First-principles data

At the DFT (r2SCAN) level, AcBi3S6 (P21/m) shows a heat of formation of -0.9 eV atom⁻¹.
According to DFT (r2SCAN), ScNiB₃ (Cmcm, no. 63) has a heat of formation of -0.6 eV atom⁻¹.
At the r2SCAN+rVV10 level, In2SbSe (I41/amd) shows a contribution of {001} to the surface area of the equilibrium crystal shape (ECS) of 32.4 %.
At the r2SCAN+rVV10 level, Cs₈Cu₁₆V₇MoSe₃₂ (P1, no. 1) (remark: the magnetic order is undecided) shows a highest magnetic moment on any atom of 0.56 μ_B, a volume magnetization μ0M of 0.01 T and an energy gain of the FM state over the most stable alternative spin configuration of 0.0 meV per magnetic atom.